Within DFT-HSE06, Mg3WN4 (Pmn21) is found to have a calculated least direct gap of 4.98 eV. Sr2MnO4 (I4/mmm) was studied in DFT-r2SCAN, where its calculated least direct gap equals 1.20 eV. Within DFT-HSE06, rhombohedral CsBO2 (caesium metaborate) (No. 167) is found to have a calculated least direct gap of 5.51 eV. trigonal Zn3MnS4 (No. 156) was studied in DFT-HSE06, where its calculated least direct gap equals 3.44 eV.